DFT results

According to r2SCAN+rVV10, C<sub>14</sub>H<sub>14</sub>MnN<sub>10</sub> (100) (P2<sub>1</sub>/c) (N-terminated, with N, N (out of HN) and Mn beneath, from the bulk band edges) has an electron affinity of 5.30 eV.

At the r²SCAN level, Mo<sub>2</sub>ScKO<sub>8</sub> (10-10) (P-3m1) (terminated by O (out of MoO<sub>2</sub>), with MoO (out of MoO<sub>2</sub>) and 2 O beneath, from the bulk band edges) shows an electron affinity of 5.33 eV.